Simulation summary

Q: What does DFT (PBEsol) give for FeCuPdNi [Pmm2, #25]?
A: The DOS within ~0.4 eV of E_F is 0.950 states/eV per atom, the spin polarization around the Fermi energy is -64.17 % and the largest local spin magnetic moment μ_spin is 3.156 Bohr magnetons.

Task: estimate the AM05 result for Ti₃B₂Si [P6₃/mmc, #194].
Answer: DOS within ~0.4 eV of E_F 0.579 states/eV per atom